Formula, Space group, Case, Functional, "Distance from Se to its nearest atom (at the core, charge +1) [Å]", "Löwdin charge of Se (at the core, charge +1) [e]", "Hirshfeld moment of Se (at the core, charge +1) [μB]", Distance of its best site from the core's centre (charge +1) [Å], Excess Voronoi volume of its best site in the clean core (charge +1) [%]
Si, #227, "Se_Si at the perfect screw dislocation, Burgers vector 1/2⟨110⟩, line along ⟨110⟩, core structure: glide set, reconstructed with a double period, one defect per 15.4 Å of line", r²SCAN, 2.36, 0.02, 0.04, 1.0, 4.5